Within HSE06, a C atom (bonded to 4 Si at 1.83 to 1.90 Å; 2.2 Å from the defect's centre; 4.0 Å into the 4H-SiC from the interface at the Si face (0001) of 4H-SiC) at interstitial H (charge -1; 2.5 Å into the 4H-SiC from the interface at the Si face (0001) of 4H-SiC) in a stack of SiO2 (nitrided) on SiC (4H polytype, polar planes) (remark: one small model of the interface) is found to have an IAO-derived net atomic charge q(C) in the ground state of -1.10 e.